Task: estimate the DFT-r2SCAN result for one Au atom dissolved in the fluorosilicate dielectric (SiOF) with 7% F (total cell charge +2, mean over cells of the lowest-energy site) (remark: the glass is a bond-switching model).
Answer: Q<sub>B</sub>(Au) 1.02 e and net magnetic moment (spin) 1 μB